Computed values

r2SCAN+rVV10 run on orthorhombic lead cyanamide (PbCN2) [Pnma, orthorhombic] finished: theoretical lowest direct bandgap = 2.26 eV
r2SCAN+rVV10 run on CuMgInTe3 [C2221] finished: calculated density = 5.22 g/cm3, energy relative to competing phases = 17 meV atom⁻¹, atomisation energy per atom = 3.22 eV/atom
HSE06 run on orthorhombic ScCuSrSe3 [Cmcm, orthorhombic] finished: theoretical bandgap energy = 1.6 eV
r2SCAN run on cubic Pd2Zr4N [Fd-3m, cubic], (111) surface plane finished: r2SCAN molecular adsorption energy of H2O = -1.01 eV
r2SCAN run on cubic WTi [Fd-3m, cubic], (100) surface plane finished: specific surface energy = 2.7 J/m²
derived from HSE06, and from the study of doping limits (r2SCAN+rVV10, against HSE06's band edges) run on cubic IrAsTe [P2_13, cubic] finished: energy span from the hole-doping limit to the electron-doping limit = 1.18 eV
r2SCAN run on monoclinic ZrY5N6 [C2/m, monoclinic], (131) surface plane finished: r2SCAN molecular adsorption energy of H2 = -0.11 eV
r2SCAN run on rhombohedral Fe4Mn4MgSr7O24 [R3m, rhombohedral] finished: calculated density = 5.52 g/cm3, energy relative to competing phases = 74 meV atom⁻¹, atomisation energy per atom = 5.21 eV/atom, DOS at EF = 0.07 per eV per atom
r2SCAN run on hexagonal MgY4N3 [P6_3/mmc, hexagonal] (remark: the magnetic order is undecided) finished: net spin moment = 0.1 μB/atom
r2SCAN run on triclinic CuRbTe3 [P-1, triclinic] finished: calculated density = 5.22 g/cm3, energy relative to competing phases = 49 meV atom⁻¹, atomisation energy per atom = 2.73 eV/atom
PBEsol run on orthorhombic ZnZr3N [Cmcm, orthorhombic], (010) surface plane finished: specific surface energy = 1.8 J/m²
r2SCAN run on orthorhombic Tc2MoB [Cmcm, orthorhombic] finished: net spin moment = 0.0 μB/atom
r2SCAN run on hexagonal Mo3CsS3 [P6_3/m, hexagonal], (10-10) surface plane, slab: large finished: ΔE_C* (r2SCAN) = 3.83 eV, ΔE_O* (r2SCAN) = 1.99 eV, r2SCAN-calculated ΔΔE_ads(C − O) = 1.841 eV
r2SCAN run on monoclinic Ti9O2N4 [C2/m, monoclinic] finished: formation energy per atom = -1.9 eV/atom
r2SCAN+rVV10 run on cubic ZrCu4Te4 [P-43m, cubic] finished: K0 = 64 GPa
r2SCAN+U with 4.4 eV on Ni run on Sr2NiWO6 [P21/c], face: (0 1 0), u: Ni 4.4 finished: overpotential for the oxygen evolution reaction (OER) = 1.36 V, ΔG_O* − ΔG_OH* = 2.59 eV, free energy of adsorption ΔG_ads of OH = 0.62 eV
r2SCAN+rVV10 run on orthorhombic BiBa3As4 [Immm, orthorhombic], (112) surface plane finished: specific surface energy = 0.6 J/m²
revTPSS run on hexagonal palladium monotelluride finished: formation energy per atom = -0.3 eV/atom [experiment: formation enthalpy = -39 kJ/mol, or -0.2 eV/atom (298 K)]
HSE06 run on Na2ZnO2 [P21/c] finished: theoretical lowest direct bandgap = 3.09 eV, calculated density = 3.63 g/cm3, energy relative to competing phases = -3 meV atom⁻¹
r2SCAN+U run on triclinic V3Sc2O8 [P-1, triclinic], v_V⁰ finished: ΔM_tot per vacancy = 3 μB
PBEsol run on A15 Nb3Pt [Pm-3n], (111) surface finished: work function = 4.0 eV
r2SCAN run on Fe2Co2Al [R-3m] finished: largest local moment = 2.84 μB, magnetic polarization J = 1.71 T, absolute value of the spin polarization at EF = 24 %, energy advantage of parallel spin alignment over the best alternative arrangement = 177 meV per magnetic atom
r2SCAN run on triclinic Pd15CoSe32 [P-1, triclinic] finished: formation energy per atom = -0.3 eV/atom
r2SCAN run on MgCd4O5 [I4/m] finished: calculated density = 7.44 g/cm3, energy relative to competing phases = 45 meV atom⁻¹, atomisation energy per atom = 3.57 eV/atom